Simulation summary

[PBE] wurtzite SiC, (11-20) slab, 6.2 Å thick hydrogen-passivated film: γ (relative to bulk and molecular H2) = -0.036 J m-2
[PBE+D3(BJ)] diamond-cubic Ge (Fd-3m, No. 227), (1 1 1) slab, 6.6 Å thick hydrogen-passivated film (remark: doubtful: it includes the strain energy of another functional's geometry): γ (relative to bulk and molecular H2) = 0.421 J m-2